Calculated properties

At the rVV10 level, Teᵢ (q = 0) in W₂MoVTe₈ in Imm2, No. 44 (24-atom cell) shows a maximum change in position of a host atom of 1.715 Å.

According to r²SCAN, Co₃Ag₃Cu in R3m, No. 160 has an E_f of 0.30 eV atom⁻¹.